According to DFT (r2SCAN), orthorhombic calcium zirconium oxide (space group Pnma) (remark: without LO-TO splitting) has a highest Γ-point phonon frequency of 770 cm^-1.